crystal	symmetry	theory	result
rhombohedral GdCoOsH₆	R3m	DFT-r2SCAN	enthalpy of formation -0.27 eV/atom
cubic Rb₂AuScI₆	Fm3̄m	r2SCAN+rVV10	effective hole mass mh* along the direction of largest mass 0.60 m₀; splitting between the top two valence bands at the VBM 0.00 eV; minimum CB to CB+1 separation ΔE_min around the CBM 0.64 eV; minimum splitting between the top two valence bands near the VBM 0.00 eV
orthorhombic MgPtGe	Pnma	DFT-r2SCAN	flat-surface solar absorptance 37 %; localised surface plasmon Q factor (−ε1/ε2) for 633 nm light 0.48; R(633 nm) 59 %; visible light transmittance of a film 10 nm thick 32 %; polarised reflectance contrast ΔR at 633 nm 4 points
tetragonal La₂Pt₂In	P4/mbm	DFT-r2SCAN	magnetization M 0.00 μ_B/atom